Computed values

With AM05, we obtain for Ti<sub>3</sub>C<sub>2</sub>Ge MAX phase a mean density of states in a window of roughly ±0.4 eV centred on E<sub>F</sub> of 0.305 states/eV per atom.
Calculations on titanium molybdenum nitride (TiMoN<sub>2</sub>) (space group P-6) with DFT (LDA) yield a mean density of states in a window of roughly ±0.4 eV centred on E<sub>F</sub> of 0.311 states/eV per atom.
Calculations on niobium indium carbide (Nb<sub>4</sub>InC<sub>3</sub>) (space group P6<sub>3</sub>/mmc) with DFT-r2SCAN yield a mean density of states in a window of roughly ±0.4 eV centred on E<sub>F</sub> of 0.272 states/eV per atom.
With DFT-PBE, we obtain for NiAs-type CrSb (space group P63/mmc) (no spin) a mean density of states in a window of roughly ±0.4 eV centred on E<sub>F</sub> of 1.303 states/eV per atom and an energy relative to the FM-initialized state of 415.9 meV per Cr atom.
With PBEsol+D3(BJ), we obtain for beta-copper pyrophosphate a mean density of states in a window of roughly ±0.4 eV centred on E<sub>F</sub> of 0.204 states/eV per atom, a spin polarisation in the vicinity of the Fermi level of -8.89 % and a maximum site-projected spin moment of 0.575 Bohr magnetons.
Calculations on zirconium tungsten molybdenum nitride (ZrWMo<sub>4</sub>N<sub>6</sub>) (space group P3m1) (+2.4% uniaxial strain along [1-100]) with DFT-r2SCAN yield a mean density of states in a window of roughly ±0.4 eV centred on E<sub>F</sub> of 0.416 states/eV per atom, a strain energy of 8.082 meV/atom and a stress along the uniaxial loading direction (positive for tension) of 10.55 GPa.
With revTPSS, we obtain for Hf2ZrTaO8 (space group Pmm2) (-1% biaxial strain in the (001) plane) (remark: doubtful) a mean density of states in a window of roughly ±0.4 eV centred on E<sub>F</sub> of 0.292 states/eV per atom.
Calculations on lithium cobalt nickel oxide (Li<sub>2</sub>CoNiO<sub>4</sub>) (space group Imma) (started as Imma (form 1)) with DFT-PBE yield a mean density of states in a window of roughly ±0.4 eV centred on E<sub>F</sub> of 0.266 states/eV per atom, a spin polarisation in the vicinity of the Fermi level of 75.25 % and a maximum site-projected spin moment of 0.854 Bohr magnetons.
With DFT-r2SCAN, we obtain for Co4NiSi10 (space group Immm) (at 4 GPa) a mean density of states in a window of roughly ±0.4 eV centred on E<sub>F</sub> of 0.265 states/eV per atom.
With DFT-PBEsol, we obtain for AlBAs2 (space group Cm) (+1% biaxial strain in the (001) plane) a mean density of states in a window of roughly ±0.4 eV centred on E<sub>F</sub> of 0.161 states/eV per atom, a strain energy of 1.385 meV/atom and an average in-plane stress (tensile positive) of 1.120 GPa.
Calculations on cobalt nickel silicide (Co<sub>3</sub>Ni<sub>2</sub>Si<sub>10</sub>) (space group C2/m) (-2% uniaxial strain along [001]) with DFT (LDA) yield a mean density of states in a window of roughly ±0.4 eV centred on E<sub>F</sub> of 0.211 states/eV per atom.
Calculations on strontium hafnium manganese oxide (Sr<sub>3</sub>HfMn<sub>2</sub>O<sub>9</sub>) (space group P4mm) (-2.25% biaxial strain in the (001) plane) with LDA+U yield a mean density of states in a window of roughly ±0.4 eV centred on E<sub>F</sub> of 0.250 states/eV per atom and a maximum site-projected spin moment of 3.009 Bohr magnetons.